Simulation summary

AlSb (aluminum antimonide); revTPSS; longitudinal sound speed: 4.71 km/s; transverse sound speed c_T: 2.65 km/s; Debye temperature: 283 K [expt.: longitudinal speed of sound = 4.91 km/s, transverse speed of sound = 2.84 km/s, Debye temperature = 295.4 K (zincblende, from elastic constants, referred to 0 K)]
BaCr2P2 (#139); r2SCAN+SOC; m_L(Cr) with spins along the c direction: -0.016 Bohr magnetons; orbital contribution to the Cr magnetic moment with spins oriented along the a axis: -0.016 Bohr magnetons
Mn3In2O8 (#2); r2SCAN+U; net magnetic moment μ: 0.23 μ_B/atom
Cs3BAs2 (#15); r2SCAN+SOC; intrinsic carrier density at 900 K: 2.2e+15 cm⁻³
VPt2Au (#123); r2SCAN meta-GGA; Au-site V_zz: 7.29 ×10²¹ V/m²; EFG asymmetry parameter η at the Au site: 0.03; size of the Au NMR quadrupolar coupling C_Q: 96.5 MHz; highest-frequency Au NQR line: 48.2 MHz
KCeB12 (#225); r2SCAN meta-GGA; spin polarization P at the Fermi energy: 79 %
Cs5N2I4 (#10); r2SCAN+rVV10; shortest N–N bond length: 1.16 angstrom; shortest Cs–N distance: 2.99 angstrom; shortest Cs–I distance: 3.86 angstrom
Ni2PdCu6 (#187); r2SCAN+SOC; magnetocrystalline anisotropy constant: 0.010 MJ/m³; anisotropy energy E_ani: 0.0033 meV per magnetic atom
C10H8Br2HgN2S2 (#15); r2SCAN+rVV10; EFG asymmetry parameter η at the N site: 0.18; Hg-site V_zz: -28.5 ×10²¹ V/m²; EFG asymmetry parameter η at the Hg site: 0.12
Sr3EuCl8 (#139); r2SCAN+SOC; magnetocrystalline anisotropy constant: -0.0041 MJ/m³; anisotropy energy E_ani: -0.0086 meV per magnetic atom
SrTc2O8 (#148), at 300 K; r2SCAN meta-GGA; τ_median of heat-conducting phonons: 3.7 ps
Ca2InN2 (#12); r2SCAN meta-GGA; EFG asymmetry parameter η at the In site: 0.57
Ca2CuRuO6 (P21/c); r2SCAN meta-GGA; magnetic Curie temperature: 272 K; magnetic transition temperature from mean-field theory (MFT): 343 K; T_CW: -207 K; magnon energy bandwidth: 157 meV; spin wave stiffness D: 1240 meV Å²; exchange stiffness A: 4.5 pJ/m
Y2FeIr2 (#71); r2SCAN meta-GGA; Ir-site V_zz: -32.7 ×10²¹ V/m²; EFG asymmetry parameter η at the Ir site: 0.48
Sr4RhAu (P4/mmm), 197Au Mössbauer spectrum; r2SCAN meta-GGA; quadrupole splitting (QS) at the Au site: -0.12 mm/s; Au-site V_zz: -1.14 ×10²¹ V/m²; EFG asymmetry parameter η at the Au site: 0.00
Sr2CaPd8Pt (#166); r2SCAN meta-GGA; Pt-site V_zz: -25.0 ×10²¹ V/m²; EFG asymmetry parameter η at the Pt site: 0.00
FeNi2Pt (#123); r2SCAN meta-GGA; EFG asymmetry parameter η at the Ni site: 0.05
EuY2Se4 (#62); r2SCAN+U; antiferromagnetic-to-paramagnetic transition temperature: 4.8 K; magnetic transition temperature from mean-field theory (MFT): 8.5 K; T_CW: 4.3 K; magnon energy bandwidth: 1.1 meV; spin-wave velocity along the fastest direction: 0.18 km/s; lowest magnon velocity: 0.08 km/s
ZrCrAs (#189); r2SCAN+SOC; m_L(Zr) with spins along the c direction: -0.010 Bohr magnetons; m_L(Cr) with spins along the c direction: -0.010 Bohr magnetons; orbital contribution to the Zr magnetic moment with spins oriented along the a axis: -0.011 Bohr magnetons; orbital contribution to the Cr magnetic moment with spins oriented along the a axis: -0.008 Bohr magnetons
Cu2Sn2Cl7 (#12); r2SCAN+rVV10 shifted to the HSE06 gap; n at 589 nm: 1.31
KCl2 (#12); r2SCAN+rVV10 shifted to the HSE06 gap; Abbe value: 11
ordered Zr0.5Ti0.5Co (#123); r2SCAN+SOC; m_L(Zr) with spins along the c direction: -0.010 Bohr magnetons; orbital contribution to the Zr magnetic moment with spins oriented along the a axis: -0.007 Bohr magnetons; orbital contribution to the Ti magnetic moment with spins oriented along the a axis: -0.016 Bohr magnetons
SrGa2O4 (strontium gallate) (#14); r2SCAN meta-GGA; Fröhlich coupling constant α for holes: 11.8
C-type lutetium pyrosilicate, hole carriers; HSE06+SOC; (PF/τ)_max (300 K): 13 ×10¹⁰ W/(m K² s); (PF/τ)_max (600 K): 24 ×10¹⁰ W/(m K² s); (PF/τ)_max (900 K): 28 ×10¹⁰ W/(m K² s)
NpHBr2 (#194); r2SCAN+rVV10; VBM-referenced center of mass of the occupied Np 5f partial DOS: -0.20 eV; VBM-referenced center of mass of the occupied H 1s partial DOS: -3.50 eV
Ba2Bi2O5 (#14), point defect Ba_Bi, in the growth that favours it most; r2SCAN with HSE06 band edges (remark: further charges may be stable); formation energy with the Fermi level at midgap: 0.50 eV
BaZrN2 (#129), point defect La_Ba; r2SCAN with HSE06 band edges (remark: further charges may be stable); transition level ε(+/0) measured from the VBM: 2.06 eV
Fe3Rh (#123); r2SCAN+SOC; magnetocrystalline anisotropy constant: -0.049 MJ/m³; anisotropy energy E_ani: -0.0052 meV per magnetic atom
ceria (CeO2) (#225), point defect Ce_i, in the growth that favours it most; r2SCAN with HSE06 band edges (remark: further charges may be stable); formation energy with the Fermi level at midgap: 1.70 eV
Y3IrTe2 (#71); r2SCAN+rVV10; calculated E_gap: 0.00 eV
La3Co4Al2 (C2/m); r2SCAN+SOC; magnetocrystalline anisotropy constant: 0.41 MJ/m³; anisotropy energy E_ani: 0.12 meV per magnetic atom; magnetocrystalline anisotropy field μ₀H_A: 3.0 T; magnetic hardness parameter √(K/(μ₀M_s²)): 2.11; upper bound on (BH)_max: 23 kJ/m³
Ni2Pt2Cu (#71); r2SCAN meta-GGA; EFG asymmetry parameter η at the Ni site: 0.03; Pt-site V_zz: -7.77 ×10²¹ V/m²; EFG asymmetry parameter η at the Pt site: 0.93